PtZrS4 (space group P2/m) by DFT (LDA) → hole effective mass (harmonic mean over directions) 0.509 m_e
yttrium niobate (YNbO4) (space group P-4m2), at 6 GPa by DFT-PBEsol → hole effective mass (harmonic mean over directions) 1.309 m_e
scandium niobate (ScNbO4) (space group P-4m2), on the lattice of YNbO4 by TPSS (remark: doubtful) → hole effective mass (harmonic mean over directions) 1.669 m_e
silica (SiO2) (space group Cc), +1% uniaxial strain along [010] by DFT-PBE (remark: doubtful) → hole effective mass (harmonic mean over directions) 2.801 m_e
Sn3GeO8 (space group Immm) by DFT-r2SCAN → hole effective mass (harmonic mean over directions) 1.404 m_e
Ge2HfTiO6 (space group I4mm), at 6 GPa by DFT-PBEsol → hole effective mass (harmonic mean over directions) 0.594 m_e
Ba2CaWO6 (space group I4/m), +2.4% biaxial strain in the (110) plane by WC (remark: doubtful) → hole effective mass (harmonic mean over directions) 4.851 m_e
barium indate (Ba2In2O5) (space group Ima2), +1% uniaxial strain along [100] by WC (remark: doubtful) → hole effective mass (harmonic mean over directions) 0.734 m_e
Hf3Si3N8 (space group P-6), on the lattice of Ge3Si3N8 by DFT-PBE → hole effective mass (harmonic mean over directions) 0.756 m_e
AlGaIn2Sc4N8 (space group Cm), +3% uniaxial strain along [010] by DFT (LDA) → hole effective mass (harmonic mean over directions) 0.562 m_e
W3MoSe8 (space group Pmm2), +3% biaxial strain in the (010) plane, other dimensions held by GFN1-xTB (tight binding) → hole effective mass (harmonic mean over directions) 0.663 m_e, energy relative to the unstrained structure 19.45 meV atom⁻¹, mean in-plane stress σ_∥ (positive = tensile) 5.163 GPa
Li3PSeS3 (space group Ama2) by LAK (remark: doubtful) → hole effective mass (harmonic mean over directions) 1.388 m_e
Li6SbBi (space group R-3m), +1% biaxial strain in the (0001) plane by RPBE → hole effective mass (harmonic mean over directions) 0.218 m_e
Sn2Pb6Se5Te3 (space group Pm) by rVV10 (remark: doubtful: the gap is so narrow that the bands may be inverted) → hole effective mass (harmonic mean over directions) 0.116 m_e
Hf2SrBaO6 (space group Fm-3m) by DFT-r2SCAN (remark: doubtful) → hole effective mass (harmonic mean over directions) 1.247 m_e
beta-potassium carbonate (space group C2/c), +0.5% uniaxial strain along [010] by DFT-r2SCAN (remark: doubtful) → hole effective mass (harmonic mean over directions) 4.285 m_e
Sn4S2SeTe (space group Pm), +1% biaxial strain in the (100) plane, other dimensions held by rev-vdW-DF2 → hole effective mass (harmonic mean over directions) 0.863 m_e, energy relative to the unstrained structure 1.132 meV atom⁻¹, mean in-plane stress σ_∥ (positive = tensile) 0.691 GPa
HfGe2SiO8 (space group Pm), on the lattice of HfSn2SiO8 by DFT-PBE → hole effective mass (harmonic mean over directions) 1.750 m_e
TiHfSr2O6 (space group Amm2) by revPBE (remark: doubtful) → hole effective mass (harmonic mean over directions) 1.394 m_e
Al3InN4 (space group P3m1) by PBE+D3(BJ) → hole effective mass (harmonic mean over directions) 0.720 m_e
MoWTe4, isolated sheet, +0.8% biaxial strain in its plane by GLLB-SC → hole effective mass (harmonic mean over directions) 0.477 m_e
Ti2BiLiO6 (space group P4/mmm) by DFT-PBE (remark: doubtful) → hole effective mass (harmonic mean over directions) 1.493 m_e
HfSiO4 (space group P2), -0.75% uniaxial strain along [010] by DFT-PBE (remark: doubtful) → hole effective mass (harmonic mean over directions) 2.961 m_e
Sn3GeSi2N8 (space group Pm), -0.75% biaxial strain in the (100) plane by DFT (LDA) (remark: doubtful) → hole effective mass (harmonic mean over directions) 1.581 m_e